compound, space group, method, result
Au8Si, I4/mmm, r2SCAN meta-GGA, V/N 17.3 Å³/atom
trigonal YScTeO₆, P3̄1c, r2SCAN shifted to the HSE06 gap, threshold energy for direct absorption of 1 per micrometer 5.52 eV; theoretical absorption edge offset above E_g 0.17 eV; threshold energy for direct absorption of 10 per micrometer 5.88 eV; absorption coefficient at 589 nm from direct transitions 0.00 per μm; ideal solar cell efficiency for a 0.5 μm thick absorber with direct absorption only 0.0 %
triclinic Fe₄O₅F₃, P1̄, r2SCAN+U, formation enthalpy -1.86 eV atom⁻¹
monoclinic NiSb₂F₈, C2/c, HSE06 hybrid DFT, "theoretical smallest direct band-gap energy E_g,dir 5.86 eV; theoretical band gap with SOC 5.75 eV"